Computed values

[r2SCAN and r2SCAN+rVV10] cubic KI (potassium iodide) (Pm-3m): maximum polar-mode LO frequency ωLO = 132 1/cm; vs measured: KI (NaCl structure, Fm-3m): zone-centre LO phonon 135 cm⁻¹ (298 K, IR reflectivity analysis)
[DFT-r2SCAN] rhombohedral B3 Ba3 In1 O9 (R-3): maximum polar-mode LO frequency ωLO = 1313 1/cm
[r2SCAN+U and HSE06] rhombohedral Cd1 Cs4 F12 Ni3 (R-3m): maximum polar-mode LO frequency ωLO = 464 1/cm
[r2SCAN+U+rVV10 and HSE06] vacancy-ordered double perovskite Cs2WCl6 (Fm-3m): maximum polar-mode LO frequency ωLO = 321 1/cm
[r2SCAN and r2SCAN+rVV10] cubic Cd7 Te8 Zn1 (F-43m): maximum polar-mode LO frequency ωLO = 174 1/cm
[DFT-r2SCAN] pyrite-type CdS2: maximum polar-mode LO frequency ωLO = 240 1/cm
[r2SCAN and r2SCAN+rVV10] monoclinic Cr2 O8 Pt1 (C2/m): maximum polar-mode LO frequency ωLO = 1096 1/cm
[r2SCAN and r2SCAN+rVV10] tetragonal Cd1 Hg1 Te2 (I-42d): maximum polar-mode LO frequency ωLO = 160 1/cm
[r2SCAN+U and HSE06] orthorhombic Mn1 Na1 O4 V1 (Pnma): maximum polar-mode LO frequency ωLO = 929 1/cm
[DFT-r2SCAN] rhombohedral Bi1 Ca2 O6 Sb1 (R3): maximum polar-mode LO frequency ωLO = 662 1/cm
[r2SCAN and r2SCAN+rVV10] YCuTe2 (P3m1): maximum polar-mode LO frequency ωLO = 205 1/cm
[r2SCAN and r2SCAN+rVV10] monoclinic P2 Se6 Tb1 Tl1 (P21): maximum polar-mode LO frequency ωLO = 507 1/cm
[r2SCAN+U and HSE06] Fe3(PO4)2(OH)2 (P21/c): maximum polar-mode LO frequency ωLO = 3490 1/cm
[DFT-r2SCAN] trigonal In1 O6 Sc1 Te1 (P-31c): maximum polar-mode LO frequency ωLO = 742 1/cm
[DFT-r2SCAN] T-YTaO4 (I41/a): maximum polar-mode LO frequency ωLO = 813 1/cm
[r2SCAN+U and HSE06] triclinic Mg1 O6 Sc2 V1 (P1): maximum polar-mode LO frequency ωLO = 811 1/cm
[r2SCAN and r2SCAN+rVV10] rhombohedral I6 Rb4 Yb1 (R-3c): maximum polar-mode LO frequency ωLO = 119 1/cm
[r2SCAN and r2SCAN+rVV10] CsErZnTe3 (Cmcm): maximum polar-mode LO frequency ωLO = 199 1/cm
[DFT-r2SCAN] tetragonal BaZrO3 (barium zirconium oxide) (I4/mcm): maximum polar-mode LO frequency ωLO = 691 1/cm
[DFT-r2SCAN] monoclinic Al10 Ba3 O20 Pd1 (C2/m): maximum polar-mode LO frequency ωLO = 986 1/cm
[r2SCAN+U and HSE06] orthorhombic O7 P2 V1 (Fdd2): maximum polar-mode LO frequency ωLO = 1368 1/cm
[r2SCAN and r2SCAN+rVV10] orthorhombic Cl3 Rb1 Sr1 (Pnma): maximum polar-mode LO frequency ωLO = 262 1/cm
[DFT-r2SCAN] AgCu2TaS4 (P-42m): maximum polar-mode LO frequency ωLO = 410 1/cm
[r2SCAN and r2SCAN+rVV10] 1T-TiS2 (P-3m1): maximum polar-mode LO frequency ωLO = 398 1/cm
[DFT-r2SCAN] kyanite-type Al2GeO5 (P-1): maximum polar-mode LO frequency ωLO = 936 1/cm
[r2SCAN and HSE06] tetragonal As1 Mn1 Na1 (P4/nmm): maximum polar-mode LO frequency ωLO = 251 1/cm
[DFT-r2SCAN] tetragonal Ba2 O5 Sc2 (P4/mmm): maximum polar-mode LO frequency ωLO = 800 1/cm
[DFT-r2SCAN] NiAs-type baria (P63/mmc): maximum polar-mode LO frequency ωLO = 427 1/cm; vs measured: BaO (Fm-3m): zone-centre LO phonon 440 cm⁻¹
[DFT-r2SCAN] monoclinic F8 Sc2 Sr1 (C2/m): maximum polar-mode LO frequency ωLO = 574 1/cm
[r2SCAN+U and HSE06] tetragonal Al1 Ba2 Mo1 O6 (I4/mmm): maximum polar-mode LO frequency ωLO = 723 1/cm
[r2SCAN+U and HSE06] orthorhombic CoTeO3 (cobalt(II) tellurite) (Pnma): maximum polar-mode LO frequency ωLO = 733 1/cm
[r2SCAN and r2SCAN+rVV10] cristobalite-like germanium(IV) selenide (I-42d): maximum polar-mode LO frequency ωLO = 305 1/cm